Calculated properties

According to r2SCAN meta-GGA, an O atom (bonded to 2 Ga and 1 Zn; 3.78 Å from the defect) at interstitial H (charge -1; as a hydroxyl; nearest metals Zn at 2.4 Å, Zn at 2.4 Å, Zn at 2.6 Å, Zn at 2.7 Å and Zn at 3.2 Å) in Ga-Zn-O in the amorphous phase (Ga:Zn at. ratio 1:1) (remark: such values missed their lab check; a learned potential made the glass; metals trap two of the electrons; includes a lasting rearrangement of the glass) has a ¹⁷O NMR quadrupolar coupling parameter C_Q of 5.87 MHz and a quadrupole asymmetry parameter η of 0.79. At the r2SCAN meta-GGA level, an O atom (bonded to 2 In and 1 Zn at 1.98 to 2.05 Å) in amorphous phase of In-Ga-Zn-O with 5:1:3 cation stoichiometry (undefected host, quenched structure no. 5) (remark: such values missed their lab check; a learned potential made the glass) shows a ¹⁷O NMR quadrupolar coupling parameter C_Q of 5.38 MHz and a quadrupole asymmetry parameter η of 0.36. At the LAK on r2SCAN geometries level, an O atom (bonded to 2 In and 1 Zn; to 2 In and 2 Zn without the defect; 3.03 Å from the defect) at an O vacancy (charge 0; the missing O was bonded to 3 In and 1 Zn; nearest metals In at 1.2 Å, In at 2.2 Å, In at 2.4 Å, Zn at 2.6 Å and In at 3.6 Å) in In-Zn-O in the amorphous phase (In:Zn at. ratio 2:1) (remark: such values missed their lab check; a learned potential made the glass; it may ionize in a larger cell) shows a ¹⁷O NMR quadrupolar coupling parameter C_Q of 4.65 MHz. According to HSE06 on r2SCAN geometries, an O atom (bonded to 3 In and 1 Zn at 2.01 to 2.20 Å) in amorphous phase of In-Ga-Zn-O with 4:1:1 cation stoichiometry (undefected host, quenched structure no. 5) (remark: such values missed their lab check; a learned potential made the glass; the sign means little, as η is near 1) has a ¹⁷O NMR quadrupolar coupling parameter C_Q of -1.80 MHz. At the HSE06 on r2SCAN geometries level, an O atom (bonded to 3 In and 1 Zn at 1.89 to 2.23 Å) in In-Zn-O in the amorphous phase (In:Zn at. ratio 5:1) (undefected host, quenched structure no. 5) (remark: such values missed their lab check; a learned potential made the glass) shows a ¹⁷O NMR quadrupolar coupling parameter C_Q of -1.87 MHz. According to r2SCAN meta-GGA, an O atom (bonded to 2 In and 2 Ga at 1.83 to 2.62 Å) in In-Ga-O in the amorphous phase (In:Ga at. ratio 1:2) (undefected host, quenched structure no. 7) (remark: such values missed their lab check; a learned potential made the glass) has a ¹⁷O NMR quadrupolar coupling parameter C_Q of -3.36 MHz and a quadrupole asymmetry parameter η of 0.62. According to r2SCAN meta-GGA, an O atom (bonded to 1 In and 3 Zn; 3.35 Å from the defect) at an O vacancy (charge 0; the missing O was bonded to 1 In and 2 Zn; nearest metals Zn at 1.7 Å, In at 1.8 Å, Zn at 2.3 Å, Zn at 3.4 Å and Zn at 3.5 Å) in In-Zn-O in the amorphous phase (In:Zn at. ratio 1:1) (remark: such values missed their lab check; a learned potential made the glass; the structure isn't a minimum in HSE06) has a ¹⁷O NMR quadrupolar coupling parameter C_Q of -1.55 MHz and a quadrupole asymmetry parameter η of 0.52. According to HSE06 on r2SCAN geometries, an O atom (bonded to 1 In and 3 Zn; 2.90 Å from the defect) at an O vacancy with one H 3.5 Å away (charge -1; as H on metal; the missing O was bonded to 1 In and 3 Zn; the metals nearest to the vacant site are In at 1.6 Å, Zn at 1.9 Å, Zn at 2.6 Å, Zn at 2.6 Å and Zn at 3.0 Å) in amorphous In-Zn oxide (In:Zn = 1:5) (remark: such values missed their lab check; a learned potential made the glass; metals trap two of the electrons, and in HSE06 such forms are almost never as stable as charge +1; includes a lasting rearrangement of the glass) has a ¹⁷O NMR quadrupolar coupling parameter C_Q of 2.59 MHz. According to LAK on r2SCAN geometries, an O atom (neighbours Ga at 1.83 Å (which has 4 O), Ga at 1.97 Å (5 O), In at 2.16 Å (5 O); 3.82 Å from the defect) at an O vacancy (charge 0; the missing O was bonded to 1 Ga and 2 Zn; nearest metals Zn at 1.5 Å, Ga at 1.7 Å, Zn at 1.9 Å, Ga at 3.2 Å and In at 3.6 Å) in amorphous In-Ga-Zn oxide (In:Ga:Zn = 1:4:1) (remark: such values missed their lab check; a learned potential made the glass; includes a lasting rearrangement of the glass) has a ¹⁷O NMR quadrupolar coupling parameter C_Q of 4.14 MHz and a quadrupole asymmetry parameter η of 0.41. At the r2SCAN meta-GGA level, an O atom (bonded to 1 In and 3 Zn; 2.56 Å from the defect) at an O vacancy holding two H (charge 0; as two H on metals; the missing O was bonded to 2 In and 1 Zn; nearest metals Zn at 1.8 Å, In at 1.9 Å, In at 2.4 Å, In at 3.1 Å and Zn at 3.6 Å) in In-Zn-O in the amorphous phase (In:Zn at. ratio 1:2) (remark: such values missed their lab check; a learned potential made the glass; the sign means little, as η is near 1) shows a ¹⁷O NMR quadrupolar coupling parameter C_Q of -1.50 MHz and a quadrupole asymmetry parameter η of 0.93. According to LAK on r2SCAN geometries, an O atom (bonded to 4 In; 2.45 Å from the defect) at interstitial H (charge +1; as a hydroxyl; nearest metals Ga at 2.2 Å, In at 2.6 Å, In at 2.6 Å, In at 2.7 Å and In at 2.7 Å) in In-Ga-O in the amorphous phase (In:Ga at. ratio 3:1) (remark: such values missed their lab check; a learned potential made the glass; the sign means little, as η is near 1) has a ¹⁷O NMR quadrupolar coupling parameter C_Q of -2.07 MHz. At the HSE06 on r2SCAN geometries level, an O atom (bonded to 3 In and 1 Ga; 3.98 Å from the defect) at interstitial H (charge -1; as H on metal; nearest metals Ga at 1.6 Å, In at 2.1 Å, Ga at 3.0 Å, Ga at 3.0 Å and Ga at 3.3 Å) in In-Ga-O in the amorphous phase (In:Ga at. ratio 1:5) (remark: such values missed their lab check; a learned potential made the glass; usually not the lowest form at this charge) shows a ¹⁷O NMR quadrupolar coupling parameter C_Q of -3.89 MHz. At the LAK on r2SCAN geometries level, an O atom (bonded to 1 In and 3 Zn; 3.40 Å from the defect) at an O vacancy with one H 3.0 Å away (charge -1; as H on metal; the missing O was bonded to 1 In and 3 Zn; the metals nearest to the vacant site are Zn at 1.4 Å, Zn at 1.5 Å, In at 2.1 Å, Zn at 2.5 Å and Zn at 3.2 Å) in amorphous In-Zn oxide (In:Zn = 1:3) (remark: such values missed their lab check; a learned potential made the glass; it may ionize in a larger cell; metals trap two of the electrons, and in HSE06 such forms are almost never as stable as charge +1) shows a ¹⁷O NMR quadrupolar coupling parameter C_Q of -1.27 MHz. According to LAK on r2SCAN geometries, an O atom (bonded to 2 In and 1 Zn; to 3 In and 1 Zn without the defect; 2.63 Å from the defect) at an O vacancy with one H 4.0 Å away (charge -1; as H on metal; the missing O was bonded to 2 In and 2 Zn; the metals nearest to the vacant site are In at 1.3 Å, In at 1.7 Å, In at 2.8 Å, Zn at 3.8 Å and Ga at 3.8 Å) in amorphous phase of In-Ga-Zn-O with 3:1:2 cation stoichiometry (remark: such values missed their lab check; a learned potential made the glass; metals trap two of the electrons, and in HSE06 such forms are almost never as stable as charge +1) has a ¹⁷O NMR quadrupolar coupling parameter C_Q of 4.93 MHz. At the LAK on r2SCAN geometries level, an O atom (bonded to 3 Ga; 2.48 Å from the defect) at an O vacancy holding two H (charge 0; as two H on metals; the missing O was bonded to 1 In and 2 Ga; nearest metals In at 1.9 Å, Ga at 2.0 Å, Ga at 2.5 Å, Ga at 3.2 Å and Ga at 3.6 Å) in amorphous phase of In-Ga-Zn-O with 2:3:1 cation stoichiometry (remark: such values missed their lab check; a learned potential made the glass; includes a lasting rearrangement of the glass) shows a ¹⁷O NMR quadrupolar coupling parameter C_Q of 3.17 MHz. According to r2SCAN meta-GGA, an O atom (bonded to 3 Ga; 3.62 Å from the defect) at an O vacancy with one H 3.4 Å away (charge +1; as H on metal; the missing O was bonded to 2 Ga and 1 Zn; the metals nearest to the vacant site are Ga at 1.7 Å, Ga at 2.0 Å, Zn at 2.1 Å, Ga at 3.3 Å and Zn at 3.4 Å) in Ga-Zn-O in the amorphous phase (Ga:Zn at. ratio 2:1) (remark: such values missed their lab check; a learned potential made the glass) has a ¹⁷O NMR quadrupolar coupling parameter C_Q of 4.70 MHz and a quadrupole asymmetry parameter η of 0.31.